DFT results

| formula | space group | system | method | remark | result | experimental value |
|---|---|---|---|---|---|---|
| antifluorite Mg2Ge | Fm-3m | - | optPBE-vdW | - | computed widest gap near the Fermi level 0.304 eV; computed gap between filled and empty levels 0.304 eV | band gap = 0.55 eV (polycrystal, thermal gap, extrapolated to 0 K) |
| OZn | No. 87 | (100) surface, 8.2 Å thick | DFT-r2SCAN | - | computed band gap 1.80 eV | bulk OZn (hexagonal, P63mc): band gap = 3.35 eV |
| Ca6VS8 | Fm-3m | - | DFT-PBEsol | - | density of states within about 0.4 eV of the Fermi level 0.270 states/eV per atom; spin polarisation near the Fermi level 98.33 %; largest spin moment on one atom 1.020 μB | - |
| Ga₂SiV₅ | No. 69 | neutral vacancy on the Si sublattice, 32-atom host supercell | DFT-r2SCAN | - | density of states within about 0.4 eV of the Fermi level 0.646 states/eV per atom | - |
| pyrite-type MgO₂ | - | Mo at the Mg position, sublattice concentration 1/16 | DFT-HSE06 | - | lattice constant a 4.849 Å; mean distance from the doped site to its 6 nearest neighbours 2.033 Å; change in volume per atom 0.946 % | - |
| AuSnZr₆ | No. 200 | neutral Sn antisite on the Zr site, 32-atom host supercell, chemical potentials taken from the elemental phases | DFT-PBEsol | - | formation energy 0.35 eV | - |
| HfIn₂Ir₂PdTi₂Zn | No. 38 | - | MS2 | doubtful: it includes the strain energy of another functional's geometry | energy of mixing from Ti3Ir2PdZnIn2 and Hf3Ir2PdZnIn2 in the Amm2 structure 10.67 meV/atom | - |
| Rb2PoBr6 | I4/m | - | CAM-B3LYP | - | computed widest gap near the Fermi level 6.146 eV; computed gap between filled and empty levels 6.146 eV | - |
| AuMg₃Pt₂ | No. 123 | neutral vacancy on the Au sublattice, 54-atom host supercell | HSE12s | doubtful | density of states within about 0.4 eV of the Fermi level 0.213 states/eV per atom | - |
| Sc4GaC2Sb | P-6m2 | (11-20) surface, 8.3 Å film | DFT-r2SCAN | - | surface energy 1.39 J/m2 | - |
| Ir₄N₃P₅ | No. 1 | - | AM05 | doubtful: it includes the strain energy of another functional's geometry | formation energy -0.26 eV/atom | - |
| InPt₄Sr | No. 216 | Al at the In position, sublattice concentration 1/4 | WC | doubtful: it includes the strain energy of another functional's geometry | substitution energy 0.25 eV | - |